At the DFT (r2SCAN) level, BiAl2Sc5 (I4/mcm) shows an optical absorption per unit volume of a small spherical particle in water between 400 and 700 nm of 19 μm²/μm³ and an optical absorption per unit volume of a small spherical particle in water between 700 and 1350 nm of 5.6 μm²/μm³.
According to DFT (r2SCAN), Zr3Ni2Si3 (Cmcm) has a heat of formation of -0.95 eV per atom.
According to DFT (r2SCAN), Pd3MgSr2Sb4 (P-4m2) has a calculated energy gap of 0.00 eV.
According to DFT (r2SCAN), BiHg3Li4 (I4/mmm) has a Drude plasma frequency of 5.17 eV, a Fermi velocity v_F (rms) of 8.05 ×10⁵ m/s, a ρ·λ of 16.5 ×10⁻¹⁶ Ω m², a lowest plasma frequency ω_p of 2.66 eV, a largest principal plasma frequency of 6.05 eV and a best-axis ρλ of 12.2 ×10⁻¹⁶ Ω m².